Computed values

HSE06, on the structure from r2SCAN run on GdAlO3 perovskite (space group Pnma) finished: ε_∞ (HSE06) = 3.93